Computed values

fluorinated ZnO(0001) (wurtzite) with a bridging-F coverage of 5.6 nm⁻², etch step *ZnF + HF(g) → *ZnF-F + H (on 1 O), where F is shared with Zn and Zn (HF splitting its H-F bond), at a site with one Zn that starts bonded to O at 1.93, O at 1.93, O at 1.94 and F at 2.07 Å, 1.08 nm² cell / HSE06-D3(BJ)//r²SCAN+rVV10 (remark: not checked against measurements; the polar slab has an unscreened field) / E$_{ads}$ of the reactant (negative if bound) -0.94 eV / E(product) − E(separated reactants) -0.12 eV
hydroxylated monoclinic HfO2(-111), with 2.3 terminal OH and 2.3 bridging OH per nm², reaction O-H* + GeBr4 → O-GeBr3* + HBr (first ligand exchange), 1.31 nm² cell / r²SCAN+rVV10 (remark: not checked against measurements; other bonds change too) / E$_{ads}$ before reaction (negative = bound) -1.21 eV / reaction energy after byproduct desorption, relative to the separated reactants -0.35 eV / ΔE (separated reactants → adsorbed products, before desorption) -0.86 eV / gaseous product desorption energy 0.52 eV
hydroxylated cubic bixbyite In$_{2}$O$_{3}$(111) with 3.4 bridging OH groups per nm², reaction O-Ga(NMe2)2* + H2O → O-Ga(NMe2)(OH)* + HNMe2 (co-reactant's ligand exchange; following O-H* + Ga(NMe2)3 → O-Ga(NMe2)2* + HNMe2; the grafted Ga is bonded to two O of the surface), 1.78 nm² cell / rev-vdW-DF2//r²SCAN+rVV10 (remark: not checked against measurements) / reactant adsorption energy (negative if bound) -1.08 eV / net reaction energy including product desorption, from separated reactants to separated products -0.08 eV / energy of the separated products relative to the separated reactants, at the best site found -0.13 eV / reaction energy ΔE, separated reactants → adsorbed products (before desorption) -0.82 eV / product desorption energy 0.74 eV
ZnF$_{2}$(110) surface, ligand transfer F* + GeCl4 → Cl* + GeFCl3, which hands Cl to a top Zn atom (originally bonded to 5 F), 1.65 nm² cell / ωB97M-V//r²SCAN+rVV10 (remark: not checked against measurements) / reactant adsorption energy before reaction (negative means binding) -0.79 eV / reaction energy ΔE = E(separated products) − E(separated reactants) -0.01 eV / reaction energy before product desorption, relative to the separated reactants -0.56 eV / E$_{des}$ of the gaseous product 0.55 eV / reaction energy with the surface in its lowest-energy configuration found, separated reactants to separated products -0.19 eV
clean InAs (111)B substrate with the (2×2) surface structure, reaction AsH2C(CH3)3(g) → AsHC(CH3)3* + H* (dissociative adsorption) at two atoms of one trimer (bare As and bare As), 1.92 nm² cell / rev-vdW-DF2//r²SCAN+rVV10 (remark: not checked against measurements) / reactant adsorption energy (negative if bound) -0.43 eV / energy of the product relative to the separated reactants -0.28 eV
β-ZrF4(100), ligand transfer F* + Al(CH3)3 → CH3* + AlF(CH3)2, which hands CH3 to a top Zr atom (originally bonded to 6 F; already with 1 CH3 in place of as many F), 1.54 nm² cell / ωB97M-V//r²SCAN+rVV10 (remark: not checked against measurements) / reactant adsorption energy before reaction (negative means binding) -1.11 eV / reaction energy before product desorption, relative to the separated reactants -0.74 eV / reaction energy with the surface in its lowest-energy configuration found, separated reactants to separated products 0.41 eV
(111)A-oriented InP with a clean 2×2 surface, reaction Ga(CH3)3(g) → Ga(CH3)2* + CH3* (dissociative adsorption; Ga(CH3)2 goes to the P atom and CH3 to the In atom) at two bonded surface atoms (bare In and bare P), 1.80 nm² cell / r²SCAN+rVV10 (remark: not checked against measurements) / reactant adsorption energy (negative if bound) -0.83 eV / energy of the product relative to the separated reactants -1.35 eV
AlN(0001)-2x2 (clean, with Al adatoms), reaction B(C2H5)3(g) → B(C2H5)2* + C2H5* (dissociative adsorption; B(C2H5)2 goes to the Al adatom and C2H5 to the Al rest atom) at an adatom and the nearest rest atom (bare Al and bare Al), 1.00 nm² cell / RPBE//r²SCAN+rVV10 (remark: not checked against measurements) / E$_{ads}$ before reaction (negative = bound) 0.27 eV / energy of reaction from isolated reactants to product 0.50 eV
clean GaSb(110) surface, etch step *Ga + *SbH2 + HF(g) → *Ga-F + SbH3(g) (HF turning SbH2 into SbH3; once the site has reacted with 2 HF), 1.58 nm² cell / HSE06-D3(BJ)//r²SCAN+rVV10 (remark: not checked against measurements; the reference surface relaxed to a lower form) / reactant adsorption energy before reaction (negative means binding) -0.48 eV / reaction energy ΔE = E(separated products) − E(separated reactants) 1.66 eV / reaction energy before product desorption, relative to the separated reactants 0.45 eV
LiF(100) surface, ligand transfer F* + HCOOH → HCOO* + HF, which hands HCOO to a top Li atom (originally bonded to 5 F), 1.18 nm² cell / RPBE//r²SCAN+rVV10 (remark: not checked against measurements) / reactant adsorption energy before reaction (negative means binding) -0.19 eV
amorphous Si3N4 with 4.3 F and 4.3 NH per nm², etch step (*N)2SiF2 + Cl(g) → (*N)SiClF2 + *N• (Cl• breaking the Si-N back bond, from the Si side; once the site has reacted with 1 HF), at a site where one Si atom starts bonded to F at 1.58, F at 1.58, N at 1.73, N at 1.74 Å, 1.16 nm² cell / HSE06-D3(BJ)//r²SCAN+rVV10 (remark: not checked against measurements; one patch of a glass that a learned potential made; one site of one small amorphous model; the surface is metastable, as it has a lower form; without the halogen atom's spin-orbit coupling) / reactant adsorption energy before reaction (negative means binding) -0.87 eV / energy change of reaction from isolated reactants to product, best site found -0.67 eV
α-cristobalite SiO$_{2}$(101) at a hydroxyl coverage of 4.9 nm⁻² (one OH per silanol Si), reaction Zr-O-H* + Ti(OMe)4 → Zr-O-Ti(OMe)3* + MeOH (next cycle's ligand exchange; following O-H* + ZrCl4 → O-ZrCl3* + HCl and then O-ZrCl3* + H2O → O-ZrCl2(OH)* + HCl and then O-ZrCl2(OH)* + H2O → O-ZrCl(OH)2* + HCl and then O-ZrCl(OH)2* + H2O → O-Zr(OH)3* + HCl; the grafted Zr is bonded to one O and one OH of the surface), 1.63 nm² cell / r²SCAN+rVV10 (remark: not checked against measurements) / E$_{ads}$ before reaction (negative = bound) -2.17 eV / reaction energy after byproduct desorption, relative to the separated reactants -0.84 eV / E(separated products) − E(separated reactants) at the best site found -0.89 eV / ΔE (separated reactants → adsorbed products, before desorption) -2.11 eV / gaseous product desorption energy 1.27 eV
Ge(110), with one H on each top Ge atom, etch step (*Ge)(*GeH)2GeBr + HBr(g) → (*Ge)(*GeH)GeBr2 + *GeH2 (HBr breaking the Ge-Ge chain bond), 1.36 nm² cell / rev-vdW-DF2//r²SCAN+rVV10 (remark: not checked against measurements) / E$_{ads}$ of the reactant (negative if bound) -0.26 eV / E(product) − E(separated reactants) 1.02 eV
bare GaAs(110), etch step *GaF + HF(g) → *GaF-F + H (on 1 As) (HF splitting its H-F bond; once the site has reacted with 1 HF), 1.35 nm² cell / HSE06-D3(BJ)//r²SCAN+rVV10 (remark: not checked against measurements) / E$_{ads}$ of the reactant (negative if bound) -0.84 eV
H/Ge(001)-(2×1), reaction Cl(g) + H* → HCl(g) (abstraction by a radical) at a surface Ge atom, 2.56 nm² cell / r²SCAN+rVV10 (remark: not checked against measurements; an electron probably moves on adsorption; other bonds change too; the surface has already gained unpaired spins) / reactant adsorption energy (negative if bound) -1.83 eV
otherwise H-covered Ge(001)-2×1, reaction SiH3Cl(g) → SiH3* + Cl* (dissociative adsorption; SiH3 goes to the Ge atom and Cl to the Sn atom) at neighbouring atoms of two dimers in one row (bare Ge and bare Sn), 2.56 nm² cell / rev-vdW-DF2//r²SCAN+rVV10 (remark: not checked against measurements) / reactant adsorption energy (negative if bound) -0.41 eV / energy of the product relative to the separated reactants -1.28 eV
fluorinated β-Ga$_{2}$O$_{3}$(010) with 11.6 F/nm², ligand transfer F* + SiCl2(CH3)2 → Cl* + SiFCl(CH3)2, which hands Cl to a top Ga atom (originally bonded to 3 F and 2 O), 1.37 nm² cell / rev-vdW-DF2//r²SCAN+rVV10 (remark: not checked against measurements; the surface is metastable, as it has a lower form) / reactant adsorption energy before reaction (negative means binding) -0.74 eV / reaction energy before product desorption, relative to the separated reactants -0.98 eV
HfF4(-111), ligand transfer F* + Hacac → acac* + HF, which hands acac to a top Hf atom (originally bonded to 6 F), 1.78 nm² cell / RPBE//r²SCAN+rVV10 (remark: not checked against measurements) / reactant adsorption energy before reaction (negative means binding) -0.13 eV / reaction energy ΔE = E(separated products) − E(separated reactants) -0.02 eV / reaction energy before product desorption, relative to the separated reactants 0.01 eV / E$_{des}$ of the gaseous product -0.03 eV
hydroxylated α-Al$_{2}$O$_{3}$(0001), with 5.1 terminal OH and 5.1 bridging OH per nm², reaction O-H* + InMe3 → O-InMe2* + CH4 (first ligand exchange), 1.37 nm² cell / HSE06-D3(BJ)//r²SCAN+rVV10 (remark: not checked against measurements) / E$_{ads}$ before reaction (negative = bound) -0.93 eV / reaction energy after byproduct desorption, relative to the separated reactants -2.47 eV / ΔE (separated reactants → adsorbed products, before desorption) -2.02 eV
GaN(0001) with three F for every four top Ga atoms, ligand transfer F* + TiCl4 → Cl* + TiFCl3, which hands Cl to a top Ga atom (originally bonded to 3 N and 3 F), 1.40 nm² cell / ωB97M-V//r²SCAN+rVV10 (remark: not checked against measurements; other bonds change too; the polar slab has an unscreened field) / reactant adsorption energy before reaction (negative means binding) -2.57 eV / reaction energy ΔE = E(separated products) − E(separated reactants) -0.61 eV / reaction energy before product desorption, relative to the separated reactants -2.09 eV / E$_{des}$ of the gaseous product 1.48 eV
C(111):H diamond surface, one H per top C atom, etch step (*C)3CH + Br(g) → (*C)3C• + HBr(g) (Br• taking H), 0.88 nm² cell / RPBE//r²SCAN+rVV10 (remark: not checked against measurements; the gas has taken charge in one state, which semilocal DFT tends to put too low; without the halogen atom's spin-orbit coupling) / reactant adsorption energy before reaction (negative means binding) -0.80 eV
Si(100)(2×1)-H, one H atop each dimer atom, etch step I(g) → I (on its neighbour Si and a further Si), with the surface's Si-Si parted (the first reaction of I• near the Si-Si back bond of (*Si)2(*SiH)SiI), 1.18 nm² cell / r²SCAN+rVV10 (remark: not checked against measurements; the gas has taken charge in one state, which semilocal DFT tends to put too low; without the halogen atom's spin-orbit coupling) / reactant adsorption energy before reaction (negative means binding) -0.55 eV
Si$_{0.5}$Ge$_{0.5}$(100)-(2×1):H (one H per dimer atom), etch step (*Ge)(*Si)GeF2 + HF(g) → (*Si)GeF3 + *GeH (HF breaking the Ge-Ge back bond; once the site has reacted with 1 HF), at the Ge that starts bonded to F at 1.75, F at 1.77, Si at 2.39 and Ge at 2.43 Å, whose 2.43 Å bond breaks, 1.22 nm² cell / HSE06-D3(BJ)//r²SCAN+rVV10 with a ωB97M-V cluster correction (remark: not checked against measurements; one random arrangement of the alloy) / E$_{ads}$ of the reactant (negative if bound) -0.41 eV / E(product) − E(separated reactants) -0.02 eV
GaP(110) surface without adsorbates, reaction Mg(C5H5)2(g) → MgC5H5* + C5H5* (dissociative adsorption; MgC5H5 goes to the Ga atom and C5H5 to the P atom) at two top atoms that face each other across a trough (bare Ga and bare P), 1.25 nm² cell / rev-vdW-DF2//r²SCAN+rVV10 (remark: not checked against measurements) / reactant adsorption energy (negative if bound) -0.95 eV / energy of the product relative to the separated reactants -0.15 eV
otherwise H-covered 3C-SiC(001)-2×1, reaction H(g) + NH2* → NH* + H2(g) (abstraction by a radical) at a surface Si atom, a neighbouring Si bears H, 1.52 nm² cell / rev-vdW-DF2//r²SCAN+rVV10 (remark: not checked against measurements; an electron probably moves on adsorption; the surface has already gained unpaired spins) / reactant adsorption energy (negative if bound) -0.87 eV
clean InN(000-1)-2×2 with In adatoms, reaction GeH4(g) → GeH3* + H* (dissociative adsorption; GeH3 goes to the In adatom and H to the N rest atom) at an adatom and the nearest rest atom (bare In and bare N), 1.30 nm² cell / RPBE//r²SCAN+rVV10 (remark: not checked against measurements) / reactant adsorption energy (negative if bound) 0.13 eV / energy of the product relative to the separated reactants -2.76 eV
TiN(100) clean surface, reaction SiCl4 → SiCl3* + Cl* (dissociative adsorption), 1.16 nm² cell / RPBE//r²SCAN+rVV10 (remark: not checked against measurements) / reactant adsorption energy (negative if bound) -0.25 eV / energy of the product relative to the separated reactants -0.57 eV / product energy referenced to the separated reactants, at the energetically preferred site found -1.24 eV
hydroxylated ZrO$_{2}$($\bar{1}$11) (monoclinic) bearing 2.3 terminal OH/nm², 2.3 bridging OH/nm² and 2.3 H$_{2}$O/nm², etch step HF(g) → F (on 1 Zr) + H (on 1 O) (HF splitting its H-F bond, starting over Zr and O), 1.33 nm² cell / RPBE//r²SCAN+rVV10 (remark: not checked against measurements) / E$_{ads}$ of the reactant (negative if bound) -0.34 eV / E(product) − E(separated reactants) -0.88 eV / energy change for the same dissociation from isolated reactants to the lowest-energy product found, in any bonding arrangement -0.93 eV